We ran RPBE//r2SCAN+rVV10 on the etch step (*Si)2(*SiH)Si(OH) + HF(g) + H2O(g) → (*Si)2(*SiH)SiF + H2O(g) + H2O(g) (HF replacing OH, with H2O as the proton's relay) on Si(100)-(2×1), with one OH and one H on each dimer, and every OH on the same side of the row (1.18 nm² cell) (remark: r2SCAN+rVV10 missed its lab check on barriers; a higher saddle may lie on the way) and found that its activation barrier (from the adsorbed state) is 0.92 eV, its transition-state energy (relative to the separated reactants) is 0.21 eV, its reverse barrier (from the adsorbed products) is 0.70 eV and its overall barrier (largest rise from any state to a later one, desorption included) is 0.92 eV.
We ran rev-vdW-DF2//r2SCAN+rVV10 on the reaction O-H* + Ru(cymene)(chd) → O-Ru(cymene)(chd·H)* (Ru(cymene)(chd) = (1,3-cyclohexadiene)(p-cymene)ruthenium) on methylated amorphous SiO2 (a model of SiOCH), with 2.8 Si-CH3 and 1.4 OH per nm² (1.45 nm² cell) (remark: r2SCAN+rVV10 missed its lab check on barriers; a lower path may exist; one patch of a glass that a learned potential made; the slab may have a lower form) and found that its activation barrier (from the adsorbed state) is 0.92 eV and its transition-state energy (relative to the separated reactants) is 0.12 eV.